## Ac2PaPuN6 (P2_1/c)
DFT (r2SCAN) results
DOS effective mass m_d* of the conduction band: 4.2 m_e
N_c at 300 K: 2.2e+20 cm⁻³
E(next same-spin CB) − E(lowest CB): 0.00 eV
hole effective mass m_p*: 1.3 m_e
hole density-of-states effective mass: 1.4 m_e
VB effective density of states at 300 K: 4.2e+19 cm⁻³

## ordered Mg0.5Zn0.5O (Pmc2_1)
DFT (r2SCAN) results
DOS effective mass m_d* of the conduction band: 0.31 m_e
N_c at 300 K: 4.2e+18 cm⁻³
ΔE to next CB: 3.97 eV
hole effective mass m_p*: 2.8 m_e
hole density-of-states effective mass: 6.0 m_e
VB effective density of states at 300 K: 3.6e+20 cm⁻³